When Zr4AsSe3S2 [C2/m] is calculated with r2SCAN meta-GGA, the D(E) averaged from about 0.4 eV below to about 0.4 eV above EF is 0.380 states/eV per atom and the E_mix (ref. Zr4AsSe5 and Zr4AsS5, both C2/m) is -3.989 meV/atom.

We ran optB88-vdW on a neutral Hf vacancy in HfNbCSn [P-3m1, trigonal] (32-atom supercell, elemental reference states) (remark: doubtful: it includes the strain energy of another functional's geometry) and found that its formation energy is 3.66 eV.

We ran PET-OMAD-S (machine-learned potential) on Mg5Zn4Al4 [I4/m] and found that its volume is 18.1 A^3/atom.

We ran SG4 on S substituting for I (site 1 of 2) in RbKPb2I6 [R3] (1 in 18) and found that its substitution energy E_sub is 1.92 eV.

When a (10-11)-oriented surface of MnPt2Sn4 [R-3m, rhombohedral] (d_slab = 11.1 Å) is calculated with HSE06 hybrid DFT (remark: doubtful: it includes the strain energy of another functional's geometry), the surface energy γ is 0.79 J/m².

When ScPtAg [P4/nmm, tetragonal] is calculated with r2SCAN meta-GGA, the unit-cell parameter a is 3.506 angstrom and the unit-cell parameter c is 8.782 angstrom.

We ran HSE06 hybrid DFT on Ca substituting for Ba in BaB6 [Pm-3m] (1 in 8) and found that its calculated width of the largest electronic gap close to EF is 0.363 eV and its calculated HOMO-LUMO energy gap ΔEHL is 0.363 eV.

When a freestanding sheet of ordered WSe0.5Te1.5 [Pmc21, orthorhombic] (3L) is calculated with HSE06 hybrid DFT, the calculated direct gap Eg,dir is 1.051 eV.

When Ni2Se3 [R-3] is calculated with HSE06 hybrid DFT, the calculated band gap is 0.00 eV.

When a (1 0 0)-oriented surface of LaRhPF [P4/nmm, tetragonal] (d_slab = 7.8 Å) is calculated with rMS-RPBEl (remark: doubtful: it includes the strain energy of another functional's geometry), the surface energy γ is 0.91 J/m².

When a (10-10)-oriented surface of La3Rh2PtSn3 [P-62m, hexagonal] (d_slab = 6.5 Å) is calculated with r2SCAN meta-GGA, the surface energy γ is 1.10 J/m².

When a Lu-for-Sc substitution in LaSc2O4 [I41/amd, tetragonal] (site fraction 1/8) is calculated with optB88-vdW (remark: doubtful: it includes the strain energy of another functional's geometry), the substitution energy E_sub is 0.15 eV.

We ran HSE06 hybrid DFT on a (11-20)-oriented surface of MgCd3ZnTe5 [R3m, rhombohedral] (d_slab = 6.8 Å) and found that its EA is 3.39 eV.

We ran DFT (PBEsol) on a (1 0 0)-oriented surface of CsO2Cl [Cmcm, orthorhombic] (d_slab = 16.2 Å) and found that its EA is 2.38 eV.

We ran DFT (PBEsol) on the (001) surface of VCoAs [Pnma] (10.3 Å film) and found that its average nearest-neighbour interatomic distance is 2.342 angstrom, its z_max − z_min of the slab's atomic positions is 9.100 angstrom and its closest atom–atom distance is 2.243 angstrom.

We ran SG4 on a neutral Ge vacancy (site 4 of 13) in Sn3Ge13 [Cm] (48-atom cell, Ge-rich) (remark: doubtful: it includes the strain energy of another functional's geometry) and found that its formation energy is -0.39 eV.